Simulation summary

| Formula | Space group | Case | Functional | Surface energy γ [J/m^2] |
|---|---|---|---|---|
| tetragonal Bi1 H1 Ti1 | No. 129 | (001) facet | rev-vdW-DF2 | 0.22 |
| cubic Ir1 Si1 V6 | No. 200 | (111) facet | r2SCAN | 2.92 |
| trigonal Ba1 O2 Zn1 | No. 152 | (01-12) facet | r2SCAN | 0.84 |
| LiNi2O4 | Imma | (011) surface | r2SCAN | 1.31 |
| Mn$_2$GaC MAX phase | - | (20-21) facet | r²SCAN+rVV10 | 1.83 |
| trigonal Ir2 Ru1 | No. 164 | (0001) facet | r2SCAN | 2.23 |
| CaPtGe | Pnma | (210) surface | PBEsol | 1.08 |
| orthorhombic Ga1 Ge1 Hf1 | No. 63 | (131) facet | r2SCAN | 1.41 |